DFT results

triclinic ordered Hg0.5Zn0.5C2N2S2 (P1, #1) / DFT-HSE06 / calculated widest band gap in the vicinity of the Fermi level: 3.674 eV / calculated HOMO-LUMO gap: 3.674 eV